Within r²SCAN+U, Ni(O2)F in C2221 (remark: may be too low, without LO-TO splitting) is found to have a maximum phonon wavenumber of 1152 cm-1.